Calculated properties

HSE06 on r2SCAN geometries gives Zn2SnO4 (P4122) with Ti replacing 12.5% of the Zn atoms, i.e. 3.1×10²¹ Ti atoms per cm³ (neutral dopants periodically arranged on sites with 6-fold oxygen coordination, undoped lattice constants from r2SCAN, SOC omitted) (remark: not checked against measurements; the valence band edge is ill-defined) a band centre of the majority-spin Ti d states in the conduction band above the VBM of 5.66 eV, an onset of the majority-spin Ti d-derived states in the conduction band above the VBM of 5.37 eV, an upper edge of the majority-spin Ti d band in the conduction band, above the VBM of 5.91 eV, an occupancy of the majority-spin Ti d-like state in the CB of 0.0 % and a percentage of the majority-spin Ti d level in the conduction band residing on Ti of 73 %.